Computed values

compound	space group	system	functional	remark	result
a (001) superlattice of rutile TiO2 and HfO2	-	5 and 1 cation planes in turn, stress-free, space group C2/m, the ideal rutile cell's axes a ≤ b	LDA	the same calculation in PBEsol on the r2SCAN+rVV10 structure missed its lab check; the rutile cell can't hold a distortion that may lower it	clamped-ion permittivity ε∞,a 6.82; relative permittivity at optical frequencies for E ∥ b 6.82; ε∞ along c 7.97
AlN(0001) with 75% of the surface Al atoms bearing NH2 and 25% bearing NH3	-	reaction NH2* + butanal → N=C4H8* + H2O, 1.00 nm² cell	rev-vdW-DF2//r²SCAN+rVV10	r2SCAN+rVV10 missed its lab check on barriers; a higher saddle may lie on the way; a lower path may exist; other bonds change too; the polar slab has an unscreened field	saddle-point energy relative to the isolated reactants 1.58 eV
wurtzite ZnO with Mn on 8.33% of the cation sites	-	stress-free, one quasi-random Zn44Mn4O48 cell	r2SCAN	not checked against measurements	unit-cell parameter a 3.246 Å; c 5.227 Å
(2,4-dimethylpentadienyl)(ethylcyclopentadienyl)ruthenium adsorbed on bare Ru(0001)	-	coverage 0.99 per nm², intact	r²SCAN+rVV10	partly dissociated, with a bond stretched by over 18%	net QTAIM charge of the adsorbate -0.90 e; Δφ upon adsorption -1.88 eV
α-SnO	-	Sn-site Bi (BiSn)	r²SCAN+rVV10 with HSE06 band edges	this method missed its lab check	highest stable charge state 1 e; lowest stable charge state 0.00 e
Ga-Zn-O in the amorphous phase (Ga:Zn at. ratio 1:5)	-	Zn atom (neighbours O at 1.91, 1.94, 2.21 and 2.21 Å; nearest metal Zn at 2.81 Å; 2.09 Å from the defect) at an O vacancy (charge +1; the missing O was bonded to 4 Zn; nearest metals Zn at 2.0 Å, Zn at 2.0 Å, Zn at 2.1 Å, Zn at 2.2 Å and Zn at 2.8 Å)	r2SCAN	a learned potential made the glass; it may ionize in a larger cell; this form is never the stable one in HSE06	site-projected s spin magnetisation (PAW sphere) 0.022 electrons; np↑ − np↓ within the atomic PAW sphere 0.019 electrons; local d spin magnetization in the PAW sphere 0.011 electrons
alpha-quartz SiO2	-	Si-site Ga next to Si-site P (GaSi–PSi), charge -1, spin 1/2, about C1 symmetry, nucleus: P with 4 O at 1.54 to 1.70 Å, part of the defect and with the most spin	HSE06	this charge is never the stable one; the isotropic part lacks core polarization	weakest principal phosphorus-31 hyperfine coupling 2989 MHz; intermediate-magnitude principal value of the ³¹P hyperfine tensor 3026 MHz; ³¹P principal hyperfine coupling constant (largest in magnitude) 3428 MHz
SrAl2H2	P-3m1	r2SCAN structure	LAK	its Fermi surface is small, so slight doping could change this greatly	ballistic conductance per unit area across the (0001) plane 0.0354 ×10¹⁵ S/m²; ballistic conductance per unit area across the (10-10) plane 0.0434 ×10¹⁵ S/m²; ballistic conductance per unit area across the (11-20) plane 0.0433 ×10¹⁵ S/m²; ballistic conductance per unit area across the (10-11) plane 0.0407 ×10¹⁵ S/m²
4H-SiC(0001) with a monolayer of H (one on each outermost Si atom)	-	etch step (*C)3SiH + HF(g) → (*C)2SiHF + *CH (HF breaking the Si-C back bond), 0.98 nm² cell	rev-vdW-DF2//r²SCAN+rVV10	not checked against measurements; on the hexagonally stacked one of this polytype's two terraces	binding energy of the reactant to the surface (negative if bound) -0.09 eV; energy change on forming the product from the separated reactants 0.63 eV
reaction of H2O with GeCl3(OGeH3) in water to give GeH3(OH) and GeCl3(OH)	-	undissociated molecules at 1 mol/L in pure water, no explicit solvent	DLPNO-CCSD(T)/CBS//B3LYP-D4 plus ωB97M-V/SMD solvation	checked against only a few measurements	reaction free energy at 25 °C 6.4 kJ/mol
ZrN	Fm-3m, cubic	free-standing 0.65 nm thick (110) film, 4 atomic layers, 300 K, current along [001]	PBEsol on rescaled r²SCAN geometries	not checked against measurements; functionals differ widely on its moments	ballistic electrical conductance per unit transverse length 4.29 G₀/nm; area-normalized ballistic conductance 0.516 ×10¹⁵ S/m²; ballistic conductance per unit area relative to bulk 0.488; conductivity ratio σ/σ_bulk assuming equal, constant relaxation times 0.284
monoclinic ZrO2	P21/c	interstitial O, in its lowest form at each charge	HSE06	not checked against measurements	thermodynamic transition level ε(0/-2) relative to the valence band maximum at a hydrostatic volumetric strain of -1.5% 2.509 eV; thermodynamic transition level ε(0/-2) relative to the valence band maximum at a hydrostatic volumetric strain of +1.5% 2.542 eV; CTL (0/-2) referenced to the valence band edge, -2% in-plane biaxial strain on (001) 2.540 eV; CTL (0/-2) referenced to the valence band edge, +2% in-plane biaxial strain on (001) 2.569 eV; (0/-2) charge transition level above the VBM at -1% strain under uniaxial stress along [100] 2.513 eV; (0/-2) charge transition level above the VBM at +1% strain under uniaxial stress along [100] 2.527 eV
the reaction Ir(acac)3* → Ir(acac)2* + acac* on Ir(111)	-	acac: acetylacetonate	harmonic transition-state theory on optB88-vdW//rev-vdW-DF2	the same calculation in rev-vdW-DF2 missed its lab check on barriers; the barrier may be far too high, as the path may not begin at the reactant's lowest pose; DFT didn't follow the whole path	log10 kf(200 °C) in s⁻¹ 0.7; log10 kf(300 °C) in s⁻¹ 3.1; log10 kf(400 °C) in s⁻¹ 4.7; log10 kb (s⁻¹ per site, unit coverages) at 300 °C -5.9; log10 of the reactive sticking coefficient at 300 °C -0.3
Si(100)-(2×1), with one H on each dimer atom	-	reaction Si-H* + Hf(MeCp)2Me(OMe) → Si-Me* + HfH(MeCp)2(OMe) (Hf(MeCp)2Me(OMe) = methoxo(methyl)bis(methylcyclopentadienyl)hafnium), 1.18 nm² cell	optB88-vdW//r²SCAN+rVV10	not checked against measurements	reaction energy with the products still adsorbed, referenced to the separated reactants -1.05 eV; overall reaction energy, separated reactants to separated products -0.26 eV; byproduct desorption energy, E_des 0.79 eV
RuAl	Pm-3m, cubic	Cl_i migration, at the highest saddle for diffusion in three dimensions, Cl next to 3 Al and 2 Ru	r2SCAN	-	lower Cl vibrational frequency ħω normal to the jump path in a rigid host lattice 50 meV; energy ħω of the higher of the two Cl modes transverse to the diffusion path (frozen lattice) 55 meV
gaseous TeMe(NHMe)	-	name: methyl(methylamido)tellurium	ωB97M-V without VV10//ωB97X-D3(BJ)	not checked against measurements	static electronic polarizability (αxx + αyy + αzz)/3 11.4 Å³
free-standing α-Ga2O3(01-12) thin film (corundum, R-3c, 6 cation layers)	-	indexed on a 5.0 × 5.0 × 13.4 Å cell, bare	r²SCAN+rVV10	the same calculation in HSE06 missed its lab check; the k-mesh can miss a band edge	ionization energy from the bulk VBM averaged over both surfaces 7.26 eV
bare Pnma-NiSi(010) (shortest cell edge along b)	-	Cl atom (bonded to Si of the surface) of reacted GaCl3 (split into Cl2Ga (on Ni and Si) and Cl (on Si)), coverage 0.89 per nm²	PBEsol ΔSCF on r²SCAN+rVV10 geometries	its lab check passed, but had no case like this; the thin slab distorts; the surface is metastable, as it has a lower form; other products may be lower	Cl 2p3/2 core-level binding energy relative to EF (calibrated against one experimental peak) 198.49 eV
pseudomorphically strained Pt thin film on an adsorbate-free Ta-terminated θ-TaN(0001) substrate	-	-	PBEsol	the same calculation in r2SCAN+rVV10 missed its lab check on wetting	layer 1 addition energy per atom, relative to the equilibrium bulk metal (negative: wets) -1.44 eV; ΔE per atom for adding monolayer 2 from unstrained bulk metal 0.19 eV; ΔE per atom for adding monolayer 3 from unstrained bulk metal 0.31 eV; first-monolayer wetting energy per unit area relative to the bulk metal (negative = wetting) -3.11 J/m2
Si diffusion along the Σ5 (210)[001] symmetric tilt grain boundary in fcc Cu	-	-	PBEsol	the same calculation in r2SCAN missed its lab check	Q = E_f + Em along [001] (E_f = 0 if no defect must form) 0.84 eV; Q = E_f + Em along [1-20] (E_f = 0 if no defect must form) 1.08 eV; activation energy difference relative to bulk diffusion, along the easiest direction -1.02 eV; effective boundary activation energy with segregation, Qgb + E_seg, minus the bulk activation energy (lowest-Q direction) -1.40 eV
α-Al2O3	R-3c	N on O's site, neutral, 1 unpaired electron	PBEsol	-	N–Al interatomic distance (2 closest Al neighbours) 1.89 Å; N–Al bond-stretching stiffness for each of the 2 Al atoms closest to N 9.7 eV/Å²; distance from N to each of its 3rd to 4th closest Al neighbors 2.01 Å; N–Al bond-stretching force constant k (3rd–4th closest Al atoms) 2.3 eV/Å²
H_i in a melt-quenched a-InGaZnO4 model, dT/dt = -3 K/ps during the quench	-	-	DD-PBE0	a learned potential made the glass; not checked against measurements; leaves out levels buried in the valence band; some of its traps are shallow in r2SCAN, and may ionise in a larger cell	standard deviation over sites of the filled Kohn-Sham defect level (charge -1, as a hydroxyl beside two trapped electrons) 0.51 eV
aqueous Si-O bond rupture in the Si(NHSiH3)2(OH)-OSiH3 cluster model of Si oxynitride with F⁻ as the etching species	-	3 further explicit waters, etchant at 1 mol/L, associative path	ωB97M-V/C-PCM//B3LYP-D4	this method missed its lab check; the change with temperature is unreliable	decadic logarithm of the Eyring–Polanyi rate per bond in s⁻¹ at 80 °C with etchant at 1 mol dm⁻³ 1.7
gaseous IrO2H⁻	-	doublet, anion of: hydridodioxoiridium	ωB97X-D3(BJ)	-	Hirshfeld charge on Ir 0.01 e; q_Hirshfeld per O atom -0.46 e; Hirshfeld charge on H -0.09 e; integrated spin density on the Ir atom (Hirshfeld partitioning) 0.57; Hirshfeld spin population on each O atom 0.22; integrated spin density on the H atom (Hirshfeld partitioning) -0.01